Calculated properties

compound  symmetry  functional  energy relative to the Cm phase [meV atom⁻¹]
tetragonal ordered ZnS<sub>0.5</sub>Se<sub>0.5</sub>  P-4m2, tetragonal  MACE-MPA-0 (machine-learned potential)  -2.35